- Al$_{8}$Cu$_{2}$Ni$_{5}$Rh (Cmmm): GGA-PBE volume 13 Å³ per atom
- ZrCoO$_{3}$ (R3c): PBE+U (remark: doubtful: the run may have ended in a false, metastable or unconverged electronic or spin state) volume 12 Å³ per atom